DFT results

## hcp-Ru STGB (11-22)[1-100] with Si solute, substituting for Ru 2.3 Å from the boundary plane, one solute atom per 0.95 nm²
r2SCAN results
remark: this method missed its lab check
impurity segregation energy with respect to the substitutional position in bulk Ru (negative = attractive): -0.08 eV